Simulation summary

rhombohedral ordered Ta$_{0.8}$Nb$_{0.2}$ (R-3m, rhombohedral) was studied in PBEsol, where its compression modulus equals 203 GPa.

Within PBEsol, trigonal In$_{2}$Ga$_{4}$PSb$_{5}$ (P3m1, trigonal) is found to have a compression modulus of 51 GPa.

Within PBEsol, orthorhombic YLuOs$_{4}$Si$_{4}$ (yttrium lutetium osmium silicide) (Cmmm, orthorhombic) is found to have a compression modulus of 187 GPa.

trigonal BaLa intermetallic (P-3m1, trigonal) was studied in PET-OMat-S (machine-learned potential), where its compression modulus equals 15 GPa.

Within PET-OMAD-S (machine-learned potential), TiTaMo2 (F-43m) is found to have a compression modulus of 196 GPa.

marcasite iron ditelluride (at a pressure of 4.5 GPa) was studied in PET-OMAD-S (machine-learned potential), where its compression modulus equals 125 GPa.

Within PBEsol, trigonal CdHg$_{3}$Zn$_{2}$Se$_{6}$ (cadmium mercury zinc selenide) (P3m1, trigonal) is found to have a compression modulus of 54 GPa.

trigonal Sc$_{2}$AuGa$_{3}$ intermetallic (P3m1, trigonal) was studied in HSE06, where its compression modulus equals 96 GPa.